Computed values

* SrIn2, (10-10) film, about 9 Å thick, with Mg for the outermost In: PBE (remark: doubtful) DOS within ~0.2 eV of E<sub>F</sub> 0.740 states/eV per atom
* GeSc<sub>2</sub>Te<sub>4</sub> (100) surface (space group I-4m2, tetragonal), 14.6 Å film: r2SCAN (remark: doubtful: it includes the strain energy of another functional's geometry) surface energy per unit area 0.3 J/m2
* Si<sub>3</sub>Ge<sub>3</sub>N<sub>8</sub> (space group Pm, monoclinic), Bi<sub>Si</sub> (site 3 of 3), 1 in 6: PBE (remark: doubtful) computed maximum gap around the Fermi energy 0.821 eV
* Cu<sub>2</sub>Al<sub>3</sub> (space group P-3m1, trigonal), V<sub>Al</sub> (q = 0) (6-fold site), 45-atom cell: r2SCAN DOS within ~0.4 eV of E<sub>F</sub> 0.230 states/eV per atom
* Ru<sub>3</sub>Rh<sub>4</sub> (space group C2/m, monoclinic): PBE ΔH<sub>f</sub> 0.0 eV per atom
* strontium iron arsenide (101) surface (space group I4/mmm, tetragonal), 3.7 Å film: PW91 (remark: doubtful) EA 4.2 eV
* InSb, (110) film, about 9 Å thick, with P for the outermost Sb: PBE EA 4.4 eV
* W3S4Se2 (space group Cm), sheet, 2 layers: HSE06 (remark: doubtful) EA 4.3 eV